Calculated properties

PET-MAD-S 1.6 (machine-learned potential) gives GeSi5 (space group Pmma) (-1.6% uniaxial strain along [010]) a mean atomic volume of 20.4 Å³ per atom.
DFT (LDA) predicts that trigonal VSe2 (space group P-3m1) has a mean atomic volume of 18.5 Å³ per atom.